DFT results

- matsubaraite (Sr4Ti5Si4O22) in No. 12: HSE06 theoretical band gap 3.58 eV
- Cu8MnAl15O32 in C2/m: r2SCANh theoretical band gap 0.00 eV